DFT results

Compound  Case  Functional  Remark  Result
clean (10-10) face of beta-Si3N4  etch step CH2F2(g) → CH2F (on 1 N) + F (on 1 Si), with the surface's N-Si parted (CH2F2 breaking its C-F bond), in-plane cell area of 1.32 nm²  HSE06-D3(BJ)//r2SCAN+rVV10  -  calculated band gap of the thin slab before the reaction step, including surface states 2.73 eV; vacuum-aligned HOMO level of the starting slab -5.69 eV; vacuum-aligned LUMO level of the starting slab -2.96 eV; calculated thin-slab bandgap (transition state, surface states included) 1.58 eV; calculated post-reaction thin-slab bandgap (products adsorbed, surface states included) 3.00 eV
α-cristobalite SiO2(101) with 4.9 single silanols per nm²  reaction O-H* + B(OMe)3 → O-B(OMe)2* + MeOH (first ligand exchange), 1.63 nm² cell  HSE06-D3(BJ)//r2SCAN+rVV10  -  calculated thin-slab band gap including surface states before the reaction 7.75 eV; vacuum-referenced highest occupied level of the unreacted slab -9.19 eV; E_LUMO − E_vac of the slab before reaction -1.44 eV; calculated electronic gap of the thin slab model with its surface states in the TS structure 6.56 eV; calculated energy gap of the reacted thin slab including surface states once any gaseous product has left 7.15 eV; post-reaction HOMO level of the slab relative to E_vac (any gaseous by-product removed) -8.24 eV
amorphous Si2N2O surface with 1.7 NH2/nm², 3.4 OH/nm² and 3.4 NH/nm²  etch step (*N)(*O)2Si(NH2) + HF(g) + HF(g) → (*N)(*O)SiF(NH2) + *OH + HF(g) (HF breaking the Si-O back bond, with a second HF as the proton's relay), Si site with initial bond lengths Si-O 1.63, 1.64 Å and Si-N 1.71, 1.72 Å, breaking the 1.63 Å bond, 1.18 nm² cell  r2SCAN+rVV10  one patch of a glass that a learned potential made; one site of one small amorphous model; the surface is metastable, as it has a lower form  calculated band gap of the thin slab before the reaction step, including surface states 4.44 eV
H-terminated Ge(110) (one H per surface Ge atom)  etch step (*Ge)(*GeH)Ge(OH)2 + H2O(g) + NH3(g) → (*Ge)Ge(OH)3 + *GeH2 + NH3(g) (H2O breaking the Ge-Ge chain bond, with NH3 as the proton's relay; once the site has reacted with 1 H2O), in-plane cell area of 1.36 nm²  HSE06-D3(BJ)//r2SCAN+rVV10  its k-points omit Γ, so the gap may be too wide  calculated band gap of the thin slab before the reaction step, including surface states 2.38 eV; vacuum-aligned HOMO level of the starting slab -5.19 eV; vacuum-aligned LUMO level of the starting slab -2.80 eV; calculated thin-slab bandgap (transition state, surface states included) 1.93 eV; calculated thin-slab E_gap incl. surface states after reaction and desorption of any volatile product 2.10 eV; E_HOMO of the reacted slab (E_vac = 0, any gas product removed) -5.09 eV
Si0.5Ge0.5(100)-(2×1), with one H on each dimer atom  etch step (*Ge)(*GeH)(*Si)SiH → the surface without it + SiH2(g) (SiH2 leaving, with its neighbour's H), at the Si that starts bonded to H at 1.49, Si at 2.36, Ge at 2.40 and Ge at 2.45 Å, whose 2.40 Å bond breaks, whose 2.36 Å bond breaks, whose 2.45 Å bond breaks, 1.22 nm² cell  HSE06-D3(BJ)//r2SCAN+rVV10  its k-points omit Γ, so the gap may be too wide; one random arrangement of the alloy; the saddle covers only part of the step  calculated thin-slab bandgap (transition state, surface states included) 2.06 eV
bare Si(100) surface, p(2×2) buckled-dimer reconstruction  reaction ZrCp(NMe2)3 → Zr(C5H5)(NMe2)2* + NMe2* (dissociative adsorption), simulation cell of area 1.18 nm²  r2SCAN+rVV10  its k-points omit Γ, so the gap may be too wide  calculated thin-slab band gap including surface states before the reaction 0.44 eV; calculated electronic gap of the thin slab model with its surface states after reaction and before any product desorbs 0.62 eV
pristine AlN(11-20)  neutral Sn atom on Al's site, simulation cell of area 1.07 nm²  HSE06-D3(BJ)//r2SCAN+rVV10  its k-points omit Γ, so the gap may be too wide; the reference has a trapped carrier, so it depends on that one's depth  calculated gap of the thin slab with its surface states (with Sn in the fifth atomic layer) 0.81 eV; highest occupied level of the slab (with Sn in the fifth atomic layer, relative to vacuum) -3.30 eV; lowest unoccupied level of the slab (with Sn in the fifth atomic layer, relative to vacuum) -2.49 eV
pristine GaAs(110)  etch step *Ga + *AsH2 + HBr(g) → *Ga-Br + AsH3(g) (HBr turning AsH2 into AsH3; once the site has reacted with 2 HBr), in-plane cell area of 1.35 nm²  r2SCAN+rVV10  its k-points omit Γ, so the gap may be too wide  calculated band gap of the thin slab before the reaction step, including surface states 1.71 eV; calculated thin-slab bandgap (transition state, surface states included) 1.71 eV; calculated thin-slab E_gap incl. surface states after reaction and desorption of any volatile product 1.60 eV